Calculations on NbIrSi [Pnma] with MS1 yield a calculated bandgap of 0.00 eV.
With TM, we obtain for SnP2 [Pa-3] an average volume per atom of 20.6 A^3/atom.
Calculations on PtCo [R-3m] (lattice parameters set to PtRu values) with BEEF-vdW yield a near-Fermi-level density of states (DOS, window half-width ≈ 0.2 eV) of 1.230 states/eV per atom, a Fermi velocity averaged over the Fermi surface of 3.498 10⁵ m/s, a near-E_F spin polarization of -68.90 % and a maximum spin magnetic moment on a single atom of 1.975 μB. When unstrained PtCo (CuAuI type, P4/mmm) is measured, the ordered moment is 1.6 μB (for Co, ordered).
With DFT-PBEsol, we obtain for Sc2MnZrO6 [R3] a total magnetic moment per atom of 0.50 Bohr magnetons per atom.
With OFR2, we obtain for Ta2Se3 [P21/m] (+1.5% uniaxial strain along [100], other dimensions held) a near-Fermi-level density of states (DOS, window half-width ≈ 0.2 eV) of 0.428 states/eV per atom.
With DFT-HSE06, we obtain for CaAg6Pb2 [P4/mmm] an average volume per atom of 22.7 A^3/atom.
With PBEsol+D3(BJ), we obtain for Rb3SbF6 [R3] (+1% biaxial strain in the (0001) plane) (remark: doubtful) a m_h* (harmonic average over directions) of 7.180 m_0.
Calculations on ordered Mg0.4Zn0.6S [I-4m2] with DFT-PBEsol yield an enthalpy of formation of -1.04 eV per atom.